Computed values

BaMnRuP2 (I-4m2), (100) surface, 5.8 Å film by PBEsol => average DOS within approximately ±0.2 eV of the Fermi level 0.723 states/eV per atom, spin polarization P close to the Fermi level -42.40 %, highest spin moment of any atom 2.720 Bohr magnetons
Au5Zn4Ge (P4/mmm), (110) surface, 6.8 Å film by HSE06 => average DOS within approximately ±0.2 eV of the Fermi level 0.316 states/eV per atom
tetragonal TiNi₄ (110) surface (I4/m, no. 87), 7.9-Å-thick slab by MS1 => average DOS within approximately ±0.2 eV of the Fermi level 0.970 states/eV per atom
tetragonal Ti₃TaRu₄ (110) surface (P4/mmm, no. 123), 10.9-Å-thick slab by PBEsol => average DOS within approximately ±0.2 eV of the Fermi level 0.696 states/eV per atom
HfN (hafnium(III) nitride), (112̄0)-oriented slab, ca. 8 Å thick, outermost hafnium exchanged for titanium by HSE06 => average DOS within approximately ±0.2 eV of the Fermi level 0.265 states/eV per atom
rhombohedral ScPt₃Ga₃ (101̄1) surface (R3̄, no. 148), 11.0-Å-thick slab by HSE06 => average DOS within approximately ±0.2 eV of the Fermi level 0.304 states/eV per atom
tetragonal ZrPt₅Zn₄ (110) surface (P4/mmm, no. 123), 8.2-Å-thick slab by vdW-DF3-opt2 => average DOS within approximately ±0.2 eV of the Fermi level 0.521 states/eV per atom
orthorhombic V₅Cu (010) surface (Cmmm, no. 65), 18.0-Å-thick slab by vdW-DF-cx => average DOS within approximately ±0.2 eV of the Fermi level 1.442 states/eV per atom